Simulation summary

compound	space group	case	theory	remark	result	experiment
alpha-ZnSO4	-	-	a search for surface states (r2SCAN)	the crystal distorts in a learned potential	computed portion of the bandgap spanned by surface states 0.39 eV; computed extent of occupied surface states into the band gap 0.39 eV; computed extension of empty surface states into the gap from the conduction band edge 0.00 eV	-
PdSe	P4_2/m	(111) facet	r²SCAN	-	E_vac − EF 5.01 eV	-
HfSn2O4	P2_1/c	-	r2SCAN+rVV10	-	total magnetic moment per atom 0.00 μ_B/atom	-
ZnNiO2	R-3m	-	HSE06	-	total magnetic moment per atom 0.00 μ_B/atom	-
In12AlP13	R3	-	HSE06	-	computed band-gap energy (incl. SOC) 1.53 eV; crystal density 4.58 g/cm3; ΔE vs. competing phases 4 meV per atom	-
La4FeIr5	Pbam	-	r²SCAN	-	total magnetic moment per atom 0.00 μ_B/atom	-
Nb3Rh11Cu4	Cmmm	(010) facet	r²SCAN	-	surface energy per unit area 1.83 J m-2	-
Nb5Rh6Sb6	Cm	-	r²SCAN	-	total magnetic moment per atom 0.00 μ_B/atom	-
TiTa2Si6	C222	-	r²SCAN	-	atomic volume 14.3 Å^3/atom	-
BaSrLaFe2O6F	P4/nmm	-	r2SCAN+U	-	largest site-resolved magnetic moment 3.85 Bohr magnetons; saturation magnetisation μ_0M_s 0.00 T; energy of the lowest non-ferromagnetic order relative to the ferromagnetic state -298 meV per magnetic atom	-
Ba2PdGa	P2_1/m	-	r²SCAN	-	crystal density 5.62 g/cm3; ΔE vs. competing phases 27 meV per atom; cohesive energy 3.28 eV/atom; N(EF) 0.84 per eV per atom	-
ordered ReGa0.5Al0.5	P4mm	-	r²SCAN	-	shear modulus 151 GPa; elastic modulus (E) 375 GPa	-
AgCu3I4	R3m	-	r²SCAN	-	E_form -0.21 eV/atom	-
BiAlO3	Pmc21	-	DD-RSH-CAM with spin-orbit coupling	-	computed VBM–CBM gap 3.46 eV	-
HfFe6Sn6	P6/mmm	-	r²SCAN	-	incompressibility 114 GPa	-
(As4S5)(S8)3	P1	-	r2SCAN+rVV10	-	incompressibility 10 GPa	-
CdAl2O4	R3m	-	r²SCAN	-	E_form -2.66 eV/atom	CdAl2O4 (cubic): formation enthalpy = -1916.9 kJ/mol (298 K)
CsAu4Sb12	Im-3	(100) facet	r²SCAN	-	E_vac − EF 4.18 eV	-
Fe3SnGe	R-3m	(01-12) surface	r²SCAN	-	E_vac − EF 4.56 eV	-
Ta2Pt3Se4S4	Pbam	-	HSE06	-	computed VBM–CBM gap 1.21 eV	-
RhTe	P6_3/mmc	(10-10) facet	r2SCAN+rVV10	-	surface energy per unit area 0.77 J m-2	-
Y2Sc2SnSiO	P4/nmm	(001) facet	RPBE	-	ΔE_N (RPBE) -3.12 eV	-
Hf11WN16	P2	non-spin-polarized	r2SCANh	-	computed VBM–CBM gap 0.48 eV	-
RbY18Au38	P4/mmm	-	r²SCAN	-	E_form -0.86 eV/atom	-
Ba2CrS4	P2_1/m	-	r²SCAN	-	incompressibility 32 GPa	-
B8SbAs5P2	Pm	(011) facet	r²SCAN	-	surface energy per unit area 1.25 J m-2	-
PbCd4Al12S21	Fmm2	-	r2SCAN+rVV10	-	crystal density 3.21 g/cm3; cohesive energy 4.21 eV/atom	-
WSiO5	P4/n	-	r2SCAN+U+rVV10	-	atomic volume 11.6 Å^3/atom	-
LaPt2B	P6222	-	r²SCAN	-	crystal density 12.63 g/cm3; ΔE vs. competing phases -14 meV per atom; cohesive energy 6.38 eV/atom; N(EF) 0.26 per eV per atom	-
Ni6V2W2O17	R32	-	r2SCAN+U+rVV10	-	shear modulus 41 GPa; elastic modulus (E) 107 GPa	-
Sr2Be2O3Te	R32	-	HSE06	-	computed min. direct gap 3.76 eV; computed band-gap energy (incl. SOC) 3.51 eV; crystal density 4.07 g/cm3; ΔE vs. competing phases 4 meV per atom	-
LaAlN2	P4/nmm	-	HSE06	-	computed VBM–CBM gap 0.85 eV	-